Calculated properties

Compound; Symmetry; Case; Method; Remark; Result
TaCo2Al5; I4/mmm; 6 GPa; GGA-PBEsol; -; average DOS within approximately ±0.2 eV of the Fermi level 0.189 states/eV per atom
YPt2NiGa4; R-3m; -; r²SCAN; -; average DOS within approximately ±0.2 eV of the Fermi level 0.398 states/eV per atom
V4FeIr5; P4/mmm; -; LDA; doubtful: the run may have ended in a false, metastable or unconverged electronic or spin state; "average DOS within approximately ±0.2 eV of the Fermi level 1.210 states/eV per atom; maximum local spin moment 0.001 μ_B"
Sc3Pt4Zn2; C2/m; -; HSE; -; average DOS within approximately ±0.2 eV of the Fermi level 0.333 states/eV per atom
MoOs3; Pmmn; +0.75% (100) biaxial strain; OFR2; -; average DOS within approximately ±0.2 eV of the Fermi level 0.786 states/eV per atom
MnOsSi2; P21; -; GGA-PBEsol; -; "average DOS within approximately ±0.2 eV of the Fermi level 0.601 states/eV per atom; spin polarization around the Fermi energy -38.90 %; maximum local spin moment 0.790 μ_B"
W5Mn3; P4/mmm; -; vdW-DF-C09; -; "average DOS within approximately ±0.2 eV of the Fermi level 1.251 states/eV per atom; spin polarization around the Fermi energy 48.75 %; maximum local spin moment 1.104 μ_B"
UNiGa5; P4/mmm; -; HSE; not the ground state; "average DOS within approximately ±0.2 eV of the Fermi level 0.270 states/eV per atom; spin polarization around the Fermi energy -15.42 %"
RhLi7; Fm-3m; +2.25% shear strain between [001] and [110]; LDA; -; "average DOS within approximately ±0.2 eV of the Fermi level 0.402 states/eV per atom; energy difference ΔE with respect to the unstrained lattice 0.484 meV per atom; shear stress σs 0.467 GPa"
MnFePtNi5; Amm2; +3% uniaxial strain parallel to [100]; GGA-PBEsol; -; "average DOS within approximately ±0.2 eV of the Fermi level 0.750 states/eV per atom; spin polarization around the Fermi energy -30.93 %; maximum local spin moment 3.299 μ_B; energy difference ΔE with respect to the unstrained lattice 5.591 meV per atom; σ (uniaxial, tension positive) 5.419 GPa"
HfPt3; Pm-3m; on the lattice of CrPt3; r2SCAN+SOC; -; average DOS within approximately ±0.2 eV of the Fermi level 0.053 states/eV per atom
BaCo6As2; P4/mmm; +2.4% (001) biaxial strain; MGGAC; -; "average DOS within approximately ±0.2 eV of the Fermi level 0.546 states/eV per atom; spin polarization around the Fermi energy -28.59 %; maximum local spin moment 2.125 μ_B"
Fe3Pd3Pt2Ni2; Pm; -; WC; -; "average DOS within approximately ±0.2 eV of the Fermi level 0.920 states/eV per atom; spin polarization around the Fermi energy -57.01 %; maximum local spin moment 3.085 μ_B"
Ti6CdSn; Pmm2; -; r²SCAN; -; average DOS within approximately ±0.2 eV of the Fermi level 0.844 states/eV per atom
V4Pd; Fmmm; 12 GPa; r²SCAN; -; average DOS within approximately ±0.2 eV of the Fermi level 1.108 states/eV per atom
A15 V3Ge; -; -; LDA; -; average DOS within approximately ±0.2 eV of the Fermi level 1.582 states/eV per atom